Calculated properties

Within r2SCAN+rVV10, RbSc5Te8 (space group C2/m) is found to have a min. optical phonon freq. (Γ point) of 33 1/cm and a maximum zone-center phonon frequency with LO-TO splitting of 274 1/cm.

Within r2SCAN+rVV10, GeNa2Se3 (space group P21/c) is found to have a total magnetic moment per atom of 0.00 Bohr magnetons per atom.

Within Boltzmann transport with scattering in proportion to the density of states (r2SCAN's bands fitted to HSE06's, with spin-orbit coupling), Li2Mo3S4 (space group R-3) (temperature: 600, bands: hse06, doping: 21) is found to have a thermoelectric power for 10²¹ electrons/cm³ at 600 K assuming a relaxation time inversely proportional to the density of states of -127 uV/K and a S (p-type, 10²¹ cm⁻³, 600 K, 1/τ ∝ DOS) of 192 uV/K.

BN5Sr2 (space group C2/m) was studied in hybrid DFT (HSE06), where its static k value equals 7.2.

Within hybrid DFT (HSE06), barium diazide (space group I4/mmm) is found to have an electronic contribution to the dielectric constant of 2.60, a min. optical phonon freq. (Γ point) of 100 1/cm and a maximum zone-center phonon frequency with LO-TO splitting of 2316 1/cm.

barium oxide chloride (space group P63mc) was studied in r2SCAN+rVV10, where its min. optical phonon freq. (Γ point) equals 46 1/cm, its maximum zone-center phonon frequency with LO-TO splitting equals 375 1/cm and its average frequency ω_avg of the polar lattice vibrations equals 137 1/cm.

Within hybrid DFT (HSE06), Ba2O6PdTi (space group Fm-3m) is found to have a calculated minimum direct energy gap of 2.18 eV, a volumetric mass density of 6.92 g/cm3 and an E_hull (compound itself excluded from the hull) of 42 meV atom⁻¹.

CaGeMg4Pb2 (space group P4/mmm) was studied in DFT (r2SCAN), where its atomic volume equals 25.7 Å³ per atom.